DFT results

Compound; Symmetry; Case; Theory; Calculated band gap [eV]
CrCdTlBr6; P312; -; sX-LDA; 1.83
CuLiMgSiSTe3; P1; -; GW (G0W0 from r²SCAN); 2.07
CTe2; Pbcn; -2.4% biaxial strain in the (001) plane; DD-PBE0; 1.54
IrFe6Si; R-3m; -; HSE06 hybrid DFT; 0.00
InFe6Ge; P4/mmm; under +3% shear between [110] and [001]; r2SCAN meta-GGA; 0.00
Ba2CaTe3; P-3m1; -; HSE06 hybrid DFT; 2.22
AlTeS; P2_1/c; under +3% shear between [010] and [001]; BEEF-vdW; 0.00
ZnIrMg2O6; R3; under +1.5% shear between [11-20] and [0001]; DFT (PBEsol); 0.00
W8NbTa2; C2/m; at 6 gigapascals; MS-PBEl; 0.00
Hf5ZrC2; C2; on the lattice of Hf5ZrO2; r2SCAN meta-GGA; 0.00
InPt9TiHf; I4/mmm; at 2 gigapascals; r2SCAN meta-GGA; 0.00
C9H8ClNO3; P-1; -; HSE06+D3; 4.33
Ti2LaNaO6; P4/mmm; +2% (100) biaxial strain; r2SCAN meta-GGA; 2.32
ReV4; I4/m; -; r2SCAN meta-GGA; 0.00
Be3Hg4Se2Te5; R3m; -; r2SCAN meta-GGA; 0.00
ZrPtO4; I41md; -; r2SCAN meta-GGA; 1.41
AlSe; Pnnm; -; MN12-SX; 2.59
Mg2SiGeO6; P1; -; GLLB-SC; 2.82
Ni2TiLaGe2; P-3m1; -; HSE06 hybrid DFT; 0.00
SnInAl2Cu2Sc2; Cmmm; -; HSE06 hybrid DFT; 0.00
NiIrCo2; P4/mmm; -; HSE06 hybrid DFT; 0.00
Al3RuHf2; P6_3/mmc; -; PBEsol+DMFT; 0.00
Ga2PSb; Pmc2_1; -; HSE06 hybrid DFT; 0.86
MoTa2S4Se2; P-6m2; +3% (0001) biaxial strain, out-of-plane dimension fixed; rev-vdW-DF2; 0.00